Simulation summary

amorphous InGaZnO4 of low density (5.24 g/cm³), O atom (neighbours Ga at 1.86 Å (which has 3 O), Zn at 1.87 Å (4 O), In at 2.06 Å (6 O); 2.84 Å from the defect) at an O vacancy (charge 0; the missing O was bonded to 1 In, 1 Ga and 1 Zn; nearest metals Ga at 1.4 Å, Zn at 1.8 Å, In at 2.2 Å, Zn at 3.0 Å and In at 3.5 Å) / HSE06 ΔSCF on r²SCAN geometries (remark: not checked against measurements; a learned potential made the glass) / O 1s core-level binding energy shift relative to the O average in the defect-free film -0.46 eV